When the CaPtSiGe2 (1 0 0) surface (I4mm) (17.4 Å film) is calculated with PET-MAD-S 1.6 (machine-learned potential), the surface energy σ is 0.88 J/m2.

When the Ti4NbGe3 (1 0 1) surface (I4/mcm) (4.5 Å film) is calculated with PBEsol, the surface energy σ is 1.97 J/m2.

We ran HSE06 on the (010) surface of Mg2Rh3Si (Cmmm) (19.0 Å film) (remark: doubtful: it includes the strain energy of another functional's geometry) and found that its surface energy σ is 1.94 J/m2.

We ran r²SCAN on the V3Al (0 1 0) surface (Cmmm) (8.5 Å film) and found that its surface energy σ is 2.07 J/m2.

We ran r²SCAN+D3(BJ) on the Sc6Se2S3 (0 1 0) surface (C2/m) (5.5 Å film) (remark: doubtful: it includes the strain energy of another functional's geometry) and found that its surface energy σ is 1.30 J/m2.

When the YbPb (1 0 1) surface (P4/mmm) (13.8 Å film) is calculated with HSE06 (remark: doubtful: it includes the strain energy of another functional's geometry), the surface energy σ is 0.51 J/m2.

We ran r²SCAN+SOC on the HfCu2In (1 1 0) surface (Fm-3m) (6.7 Å film) (remark: doubtful: it includes the strain energy of another functional's geometry) and found that its surface energy σ is 1.60 J/m2.

When the PdBiAs (0 0 1) surface (P2_13) (9.5 Å film) is calculated with HSE06 (remark: doubtful: it includes the strain energy of another functional's geometry), the surface energy σ is 0.50 J/m2.

We ran MACE-MPA-0 (machine-learned potential) on the Ag2Nb3Se6Te (0 1 0) surface (Amm2) (5.1 Å film) and found that its surface energy σ is 0.79 J/m2.

We ran PBEsol on the BaMg2AuAg (1 0 0) surface (I4mm) (6.7 Å film) and found that its surface energy σ is 0.75 J/m2.

We ran PBEsol on the Mg2ZrRh (1 0 0) surface (I4/mmm) (4.3 Å film) and found that its surface energy σ is 1.28 J/m2.

We ran LDA on the CoPdAs6 (1 1 0) surface (C2/m) (8.9 Å film) (remark: doubtful: it includes the strain energy of another functional's geometry) and found that its surface energy σ is 1.10 J/m2.